Simulation summary

La1 Pt2 Si2 [Cmme, #67] / rev-vdW-DF2 / DOS within ~0.4 eV of E_F 0.480 states/eV per atom